Calculated properties

With r2SCAN+D3(BJ), we obtain for neutral Va_Se (site 2 of 5) in Sb2SnSe5 in P1, no. 1 (32-atom cell, chemical potentials of the pure elements) a formation energy of 1.04 eV.